DFT results

Compound & Symmetry & Theory & Average volume per atom [Å³/atom] \\
\hline
Ir$_{4}$AlIn$_{2}$Sn$_{3}$ & P2/m, monoclinic & GGA-PBEsol & 18.6 \\